First-principles data

SnGe₆Si₉ [Pm, no. 6], lead substituting for silicon (site 1 of 9), substituted fraction x = 1/18 by r2SCAN+SOC → substitution energy E_sub 0.98 eV